Computed values

formula, space group, case, functional, work function Φ [eV]
Rh2ZnGe, Fm-3m, "(110) surface, 10.6 Å film", DFT-PBEsol, 4.9